Simulation summary

N on Se's site in MgZn7Se8 (space group F-43m) (an ordered alloy, on the 16e site with 3 Zn + 1 Mg neighbours at a mean 2.47 Å) was studied in DD-RSH-CAM, where its nearest-neighbour distance dNN of N (neighbour: Se), charge +2 equals 1.83 Å, its off-center distance of the N dopant, charge state +2 equals 1.20 Å, its nearest-neighbour distance dNN of N (neighbour: Se), charge +1 equals 1.97 Å, its off-center distance of the N dopant, charge state +1 equals 1.18 Å, its nearest-neighbour distance dNN of N (neighbour: Zn), charge 0 equals 1.95 Å and its off-center distance of the N dopant, charge state 0 equals 0.49 Å.